Calculations on Ti on Hf's site next to interstitial H in HfZrO4 [Pc] (polar orthorhombic phase, Hf and Zr in alternate (001) planes, charge -3, spin 1, about C1 symmetry, nucleus: Hf with 7 O at 2.06 to 2.23 Å, 3.47 Å from the atom with the most spin) with DFT-HSE06 (remark: hardly checked against measurements for such a metal; the isotropic part lacks core polarization) yield a ¹⁷⁷Hf A-tensor eigenvalue of smallest magnitude of 4.57 MHz, an intermediate-magnitude principal value of the ¹⁷⁷Hf hyperfine tensor of 4.89 MHz and a principal component of A(¹⁷⁷Hf) with the largest absolute value of 5.10 MHz.
Calculations on interstitial H in h-BN [P63/mmc] (net spin 1 μB at charge 0 and 0 μB at charge -1) with HISS + one-dimensional multiphonon theory with HSE06 coupling (remark: one charge is never the lowest (negative U); such values missed their lab check badly, and real capture can be far faster) yield an electron trapping cross-section at 300 K, direct multiphonon mechanism, trap charge 0 before capture of 4.7e-20 cm².
Calculations on the reactant-side complex (gas-phase oxidative addition, Pt(CH₃)₂(CO) + CH₃OH → PtH(CH₃O)(CH₃)₂(CO)) (spin-zero state) with PBE0-D3(BJ)//ωB97X-D3(BJ) (remark: not checked against measurements) yield a ΔH(298 K) relative to separated reactants of -67.5 kJ mol⁻¹.
With r2SCAN on r2SCAN+rVV10 geometries, we obtain for reacted SiBr4 (split into Br2Si (on Ir and O) and 2 × Br (on Ir)) on O-covered Ir(111) (0.25 ML, fcc sites, 2×2) (adsorbed at a surface density of 0.98 × 10¹⁴ per cm²) (remark: other products may be lower) a Φ_(surface+adsorbate) of 5.48 eV.